Crystal	Case	Functional	Zn-F distance [Å]	Zn–OH bond length [Å]
[ZnF3(OH)]²⁻(aq)	singlet, tetrahedral structure	B3LYP-D4/C-PCM with no outer waters	1.953	1.951